Crystal & Space group & Case & Functional & Remark & Highest phonon wavenumber at q = 0 (without LO–TO splitting) [cm⁻¹] \\
\hline
NbHfSi$_4$C$_6$ & Cm & - & PET-MAD-S 1.6 (machine-learned potential) & without LO-TO splitting & 805 \\
Ga$_2$Al$_3$As$_4$Bi & R3m & - & DFT (PBEsol) & without LO-TO splitting & 364 \\
Bi$_2$SrO$_4$ & R$\bar{3}$m & - & CHGNet 0.3.0+D3(BJ) (machine-learned potential) & without LO-TO splitting & 631 \\
Rb2P2SO5 & Imm2 & - & SevenNet-l3i5 (machine-learned potential) & without LO-TO splitting & 1179 \\
CuBa$_2$ & I4/mmm & - & MACE-MPA-0 (machine-learned potential) & without LO-TO splitting & 89 \\
BI$_3$ & P6$_3$/m & at 4 GPa & PET-OMat-S+D3(BJ) (machine-learned potential) & without LO-TO splitting & 697 \\
In4NPAs2 & R3m & -1% uniaxial strain along [1-100] & SevenNet-0 (machine-learned potential) & without LO-TO splitting & 457 \\
KBaSb & P63/mmc & - & DFT (PBEsol) & without LO-TO splitting & 177 \\
ordered In$_{0.2}$Al$_{0.8}$P$_{0.6}$As$_{0.4}$ & I$\bar{4}$m2 & on the lattice of InGa4P3As2 & DFT (PBEsol) & without LO-TO splitting & 445 \\
TaSi$_4$GeC$_4$ & Cm & - & PET-OMat-S (machine-learned potential) & without LO-TO splitting & 766 \\
YGaOSe2 & P4/nmm & on the lattice of YInOSe2 & r2SCAN meta-GGA & without LO-TO splitting & 483 \\
ordered Sn$_{0.125}$Si$_{0.875}$ & Cm & +1.6% biaxial strain in the (001) plane, other dimensions held & r2SCAN meta-GGA & without LO-TO splitting & 488 \\
MnFe2Ni & I4/mmm & - & DFT (PBEsol) & doubtful; without LO-TO splitting & 279 \\
ordered Mg$_{0.2}$Zn$_{0.8}$Se & I$\bar{4}$m2 & -3% biaxial strain in the (001) plane & r2SCAN meta-GGA & without LO-TO splitting & 356 \\
ordered In$_{0.25}$Ga$_{0.5}$Al$_{0.25}$Sb$_{0.5}$As$_{0.5}$ & Cm & - & HSE06 hybrid DFT & without LO-TO splitting & 339 \\
Al3B2As5 & Imm2 & -3% biaxial strain in the (100) plane & PET-MAD-S 1.6+D3(BJ) (machine-learned potential) & without LO-TO splitting & 658 \\